Calculated properties

Crystal	System	Theory	Remark	Segregation energy from its most stable site in bulk Rh (negative if bound) (most stable site) [eV]
Ta at the Σ9 (114)[1-10] symmetric tilt grain boundary in fcc Rh	GB solute coverage = 0.82 atoms nm⁻²	r2SCAN	this method missed its lab check	-0.41